Simulation summary

| formula | symmetry | system | functional | remark | result |
|---|---|---|---|---|---|
| α-cristobalite SiO2(101) with 4.9 single silanols per nm² | - | etch step (*O)3Si(SH) + HF(g) + H2O(g) → (*O)2SiF(SH) + *OH + H2O(g) (HF breaking the Si-O back bond, with H2O as the proton's relay), 1.63 nm² cell | r²SCAN+rVV10 | - | highest occupied level of the slab (before the step, relative to vacuum) -7.30 eV; lowest unoccupied level of the slab (before the step, relative to vacuum) -1.63 eV; highest occupied level of the slab (after the step, with any gaseous product gone, relative to vacuum) -7.39 eV; lowest unoccupied level of the slab (after the step, with any gaseous product gone, relative to vacuum) -1.48 eV |
| 4H-silicon carbide | No. 186 | H-C pair (H_i–C_Si), polytype: 4H, defect charge: 0, total spin: 1/2, Si site: hexagonal, approx. defect point group: Cs | PBEsol on HSE06 geometries | - | net spin on all the C atoms 0.69 electrons; net spin on all the H atoms 0.05 electrons; net spin on all the Si atoms 0.27 electrons |
| rutile cell of 8 TiO2 formula units with 2 Ti replaced with Al and 1 O atom removed | - | (110) film with in-plane lattice fixed to IrO2, most favorable arrangement found, space group Cm, No. 8, a ≤ b in the ideal rutile frame | LDA | not checked against measurements | lattice constant a 4.415 Å; lattice constant b 4.415 Å; lattice constant c 3.140 Å; volume per formula unit 30.59 Å³; largest deviation of a cell angle from 90° 1.0 degrees |
| MoOCp adsorbed on Mo(321) | - | - | rev-vdW-DF2 | this method missed its lab check | formation energy (against Mo(s), CH4(g), H2O(g) and H2(g)) 1.99 eV |
| gaseous IrClBr2⁻ | - | doublet, anion of: dibromochloroiridium | ωB97X-D3(BJ) | a ground state's spin is unsure | lowest Hirshfeld spin population on one Br atom -0.01; highest Hirshfeld spin population on one Br atom 0.08 |
| amorphous In-Ga-Zn oxide (In:Ga:Zn = 2:1:1) | - | In atom (neighbours O at 2.08, 2.15, 2.21, 2.21, 2.23 and 2.37 Å; nearest metal In at 3.04 Å; 2.6 Å from the defect) at interstitial H (charge +1; as a hydroxyl; nearest metals Ga at 2.5 Å, In at 2.6 Å, In at 2.6 Å, Zn at 2.8 Å and In at 2.9 Å) | r²SCAN ΔSCF | not checked against measurements; a learned potential made the glass; without the cell's charged background, about 0.2 eV higher per unit of positive charge | core-level In 3d binding-energy shift (relative to its element's mean in the defect-free film) -0.18 eV |
| non-crystalline In-Zn oxide of metal composition In:Zn = 5:1 | - | In atom (neighbours O at 2.12, 2.15, 2.20, 2.21 and 2.30 Å; nearest metal In at 3.16 Å; 3.34 Å from the defect) at an O vacancy (charge +2; the missing O was bonded to 3 In; nearest metals In at 2.0 Å, In at 2.3 Å, In at 2.7 Å, In at 3.2 Å and In at 3.3 Å) | r2SCAN | such values missed their lab check, which had only other elements; a learned potential made the glass | quadrupole coupling C_Q of ¹¹⁵In -230 MHz; field-gradient asymmetry η 0.64 |
| gaseous IrOI | - | name: iodooxoiridium | binary-encounter-Bethe (BEB) theory on Hartree-Fock orbitals with an ωB97M-V threshold | not checked against measurements; its ionization threshold is unsure; Hartree-Fock's electronic state may differ from DFT's; a ground state's spin is unsure; spin-contaminated | peak total electron-impact ionization cross section 11.0 Å²; electron energy at the peak of the ionization cross section 71 eV |
| wurtzite aluminum nitride | - | Br incorporated on the N sublattice (Br_N), defects of charge +2, no scattering by free electrons or holes, mean over crystal directions | r²SCAN + T-matrix and Boltzmann transport | this method missed its lab check on dopants that give free carriers; the defect's scattering is probably a little low | threshold defect concentration (lowering the lattice thermal conductivity at 300 K by 10%) 2.7e+18 cm⁻³; threshold defect concentration (lowering the lattice thermal conductivity at 300 K by 50%) 4.6e+19 cm⁻³ |
| wurtzite Al0.75Sc0.25N with Y on 4.17% of the cation sites | - | stress-free, one quasi-random Al34Sc12Y2N48 cell, lowest unconstrained path found for polarization reversal in 48 formula units | r2SCAN | not checked against measurements | switching barrier 68.4 meV per formula unit |
| diamond-cubic Ge | Fd-3m | N on Ge's site next to Si on Ge's site, at the measured lattice, charge +1, C3v symmetry, local vibrational mode: the 3rd highest of 4, shared by the defect's N and Si, 2-fold degenerate | HSE06 | - | harmonic wavenumber (64-site cell, one k-point) 332 cm-1 |
| gas-phase reaction Ta(NtBu)(NMe2)3 + NH3 → Ta(NtBu)(NH2)(NMe2)2 + HNMe2 | - | - | transition-state theory on ωB97M-V//PBE0-D3(BJ) | not checked against measurements; the barrier from the reactants' complex may be much higher | log10 of the rate per molecule in s⁻¹ under 100 Pa of the co-reactant (200 °C) -1.5; log10 of the rate per molecule in s⁻¹ under 100 Pa of the co-reactant (300 °C) -0.8; log10 of the rate per molecule in s⁻¹ under 100 Pa of the co-reactant (400 °C) -0.3 |